Simulation summary

rev-vdW-DF2 predicts that RuOF$_{4}$* + Al* → RuOF$_{3}$* + AlF* over Ru(0001) at an Al precoverage of 13.8 per nm² (1.02 nm² cell) (remark: the barrier may be too high, as the path starts above the reactants' lowest state; the barrier may be too low, as DFT didn't follow the whole path) has a d$_{TS}$(Ru-F), breaking bond of 1.90 Å, a F-Al bond length in the transition state (forming bond) of 4.96 Å, a magnitude of the TS imaginary frequency with the slab atoms held fixed of 40 cm^-1, a q$_{ads}$(TS), net Bader charge of -3.59 e and a ZPE(TS) − ZPE(reactant state) of -0.04 eV.